[HSE12s] ScAgZn2 (110) in Fm-3m, No. 225, slab thickness = 18.0 Å: computed bandgap = 0.0 eV
[DFT-r2SCAN] HfVF6 in Fm-3m, Nb substituting for V, 1 in 4 (remark: doubtful: a missing or small moment may come from starting with too little spin, or none): net spin magnetization integrated over the cell = 6 μ_B
[r2SCAN+rVV10] As2OS2 in C2/m: computed bandgap = 1.6 eV
[DFT (LDA)] ordered Sn0.3Ge0.3Si0.4 in Cm, No. 8, neutral V_Ge (next to 1 Ge and 3 Si), supercell size: 30 atoms, reference: pure elements (remark: doubtful: it includes the strain energy of another functional's geometry): formation energy = 2.0 eV
[DFT-HSE06] Ag3NbS4 in P-43m, No. 215, Zn_Ag, 1 out of 12: a = 6.105 Å, ⟨d⟩ from the doped site to its 4 NNs = 2.374 Å, lattice volume change on a per-atom basis = -0.801 %
[PET-OMat-S (machine-learned potential)] Ca3Zn2Si4 in C2/m, No. 12 (remark: without LO-TO splitting): ω_max(Γ) = 410 cm⁻¹
[SevenNet-0 (machine-learned potential)] KNiIrCl6 in P312, No. 149, neutral H_i, supercell size: 27 atoms, reference: pure elements: formation energy = 0.5 eV
[DFT-r2SCAN] Nb7Mo5 in Cmmm, No. 65, neutral N_i, 24-site supercell: maximum host-atom displacement = 0.327 Å
[DFT-HSE06] Na2AgCl3 (001) in Immm, No. 71, slab thickness = 11.7 Å: ionisation energy = 6.1 eV
[DFT-HSE06] MgCu2SnSe4 in Pmn21 (remark: doubtful): computed largest gap near EF = 1.124 eV
[r2SCAN+D3(BJ)-ATM] Zn2V3O8 in C2/m, No. 12, Nb_V (site 1 of 2), 1 out of 6: net spin magnetization integrated over the cell = 2 μ_B, largest local magnetic moment (spin contribution) = 1.447 μ_B
[DFT-HSE06] ordered Ta0.875Nb0.125C in P2/m, No. 10: density of states within about 0.4 eV of the Fermi energy = 0.253 states/eV per atom